DFT results

Formula, System, Theory, Remark, Electric quadrupole interaction constant C_Q(⁶⁷Zn) [MHz]
"a-InGaZnO₄ (low density, 5.53 g/cc)", "Zn atom (bonded to 4 O; 3.32 Å from the defect) at an O vacancy (charge 0; the missing O was bonded to 1 In and 2 Ga; nearest metals Ga at 1.5 Å, In at 1.7 Å, Ga at 2.5 Å, Zn at 3.3 Å and In at 3.4 Å)", HSE06 on r2SCAN geometries, such values missed their lab check; a learned potential made the glass, 21.2